Computed values

Task: estimate the r2SCAN meta-GGA result for ZnAl2Se2S2 (C2).
Answer: density 3.59 g/cm³, energy above competing phases 9 meV/atom and cohesive energy 3.89 eV/atom

Q: What does r2SCAN meta-GGA give for PbSiF6 (R-3m)?
A: The density is 6.01 g/cm³, the energy above competing phases is -54 meV/atom and the cohesive energy is 4.75 eV/atom.

Task: estimate the r2SCAN meta-GGA result for weberite-type Ca2Sb2O7.
Answer: density 5.16 g/cm³, energy above competing phases -79 meV/atom and cohesive energy 4.98 eV/atom

Q: What does r2SCAN meta-GGA give for Li2Ni2Si (R-3m)?
A: The density is 4.73 g/cm³, the energy above competing phases is 49 meV/atom, the cohesive energy is 3.76 eV/atom and the states at Fermi level is 0.38 per eV per atom.

Q: What does r2SCAN+U give for V3O6(AsO4) (P-4m2)?
A: The density is 3.60 g/cm³ and the energy above competing phases is 19 meV/atom.

Q: What does r2SCAN meta-GGA give for Zr2Al3C4 (P6_3/mmc)?
A: The density is 4.79 g/cm³, the energy above competing phases is -8 meV/atom, the cohesive energy is 6.45 eV/atom and the states at Fermi level is 0.10 per eV per atom.
As measured, Zr2Al3C4 (P63mc) has a density of 4.73 g/cm³ (ceramic).

Task: estimate the r2SCAN meta-GGA result for ZrTi3As2 (I4mm).
Answer: density 6.31 g/cm³, energy above competing phases 20 meV/atom, cohesive energy 5.25 eV/atom and states at Fermi level 0.51 per eV per atom

Task: estimate the r2SCAN meta-GGA result for AuBe5-type ZrNi5 (F-43m).
Answer: density 8.70 g/cm³, energy above competing phases 0 meV/atom, cohesive energy 5.13 eV/atom and states at Fermi level 0.68 per eV per atom

Task: estimate the r2SCAN meta-GGA result for ZrTiNi2H6 (Amm2).
Answer: density 5.94 g/cm³, energy above competing phases 7 meV/atom, cohesive energy 3.78 eV/atom and states at Fermi level 0.27 per eV per atom

Task: estimate the r2SCAN meta-GGA result for CsCuO (Cmcm).
Answer: density 4.50 g/cm³, energy above competing phases -57 meV/atom and cohesive energy 3.54 eV/atom

Q: What does r2SCAN meta-GGA give for BaY2ZnO5 (Pnma)?
A: The density is 6.14 g/cm³, the energy above competing phases is 1 meV/atom and the cohesive energy is 6.05 eV/atom.

Q: What does r2SCAN meta-GGA give for NaNbO2 (P6_3/mmc)?
A: The density is 5.64 g/cm³, the energy above competing phases is -88 meV/atom and the cohesive energy is 5.76 eV/atom.

Q: What does r2SCAN meta-GGA give for Ti3WC4 (I4/mmm)?
A: The density is 7.71 g/cm³, the energy above competing phases is 15 meV/atom, the cohesive energy is 7.35 eV/atom and the states at Fermi level is 0.27 per eV per atom.

Task: estimate the r2SCAN meta-GGA result for PrMn2Si2B (P4/mmm).
Answer: density 5.74 g/cm³, energy above competing phases 97 meV/atom and states at Fermi level 0.31 per eV per atom

Task: estimate the r2SCAN+U result for RbMnF4 (P2_1/c).
Answer: density 3.90 g/cm³ and energy above competing phases -23 meV/atom

Q: What does MS2 give for Sr3Au8 (Immm)?
A: The density is 11.71 g/cm³ and the states at Fermi level is 0.32 per eV per atom.